Al6Au3Co (space group P3m1), Cu_{Au} defect (next to 7 Al), substitution level 1/12 by optB88-vdW (remark: doubtful: it includes the strain energy of another functional's geometry) → substitutional energy 0.47 eV
CdI2-type HfSe2, La_{Hf} defect, substitution level 1/9 by r2SCAN+D3(BJ) → substitutional energy 0.38 eV